optPBE-vdW run on BaO₃Sn₂ (space group Imma, No. 74) finished: volume = 22 Å³ per atom
HSE06 run on Pd6CuAs (space group I4/mmm), (100) surface, 6.1 Å film finished: density of states within about 0.2 eV of the Fermi level = 0.525 states/eV per atom
r2SCAN+rVV10 run on Co₃MoRu₃W (space group P6̄m2, No. 187), rhodium at the ruthenium position, 1/9 substitution finished: density of states within about 0.4 eV of the Fermi level = 0.775 states/eV per atom
PBEsol run on Mg₂Pt₅Sb (space group Pbam, No. 55), tin at the antimony position, 1/4 substitution finished: density of states within about 0.4 eV of the Fermi level = 0.327 states/eV per atom
r2SCAN run on CsLuTe₂ (space group P6₃/mmc, No. 194), zirconium at the lutetium position, 1/8 substitution finished: lattice constant a = 4.439 Å, lattice constant c = 17.77 Å, mean distance from the doped site to its 6 nearest neighbours = 3.004 Å, change in volume per atom = -0.985 %
HSEsol run on Al₂CO (space group I4̄2d, No. 122), (110) surface, thickness t = 7.8 Å finished: theoretical band gap = 1.9 eV
PET-OMAD-S (machine-learned potential) run on In3GaAl8As12 (space group Cm) finished: volume = 24 Å³ per atom
optPBE-vdW run on CsRbS₄Sb₂ (space group C2, No. 5), (100) surface, thickness t = 15.8 Å (remark: doubtful: it includes the strain energy of another functional's geometry) finished: surface energy = 0.3 J/m²
r2SCAN run on BaO₃Si (space group P2₁2₁2₁, No. 19), chromium at the silicon position, 1/8 substitution finished: substitution energy = 3.2 eV
LDA run on Ni3Ge4 (space group C2/m), (001) surface, 9.3 Å film finished: density of states within about 0.2 eV of the Fermi level = 0.546 states/eV per atom
HSE06 run on AlAuNb (space group P6̄m2, No. 187), neutral gold-on-niobium antisite defect, supercell of 36 atoms finished: density of states within about 0.4 eV of the Fermi level = 0.391 states/eV per atom
LDA run on NbRhAu (space group I4mm) finished: density of states within about 0.2 eV of the Fermi level = 0.657 states/eV per atom, mean Fermi velocity = 3.432 10⁵ m/s